amorphous Si3N4 surface with 4.3 NH2 nm⁻² and 4.3 NH nm⁻², reaction N-H* + Ru(dmpd)2 → N-Ru(dmpd)* + Hdmpd (Ru(dmpd)2 = bis(2,4-dimethylpentadienyl)ruthenium), supercell area 1.16 nm², p_gas = 10 Pa
functional: transition-state theory on HSE06-D3(BJ)//r2SCAN+rVV10
remark: r2SCAN+rVV10 missed its lab check on sticking probabilities; its edge-sharing tetrahedra may be unusually reactive; one patch of a glass that a learned potential made; the slab has a lower form
kB T² d ln k/dT for the reaction from the adsorbed state at 250 °C: 1.17 eV
log10 k_fwd (k_fwd in s⁻¹, adsorbed reactant) at 250 °C: 0.4
log10 of the rate constant of the reverse reaction in s⁻¹ at 250 °C: 8.7
log10 of the reaction probability per surface collision at 250 °C: -9.0